Computed values

| compound | space group | case | functional | result |
|---|---|---|---|---|
| orthorhombic V4HfTiO10 | Amm2 | - | HSE06 | calculated largest gap near EF 2.145 eV; calculated occupied-unoccupied gap 2.145 eV; maximum atom-resolved spin moment 1.645 μB |
| Rb2MgClBr3 | Immm | (100) surface, 7.5 Å film | HSE06 | average distance from each atom to its closest neighbor 2.836 Å; slab thickness d between the centres of the outermost atoms 5.618 Å; smallest interatomic separation 2.419 Å |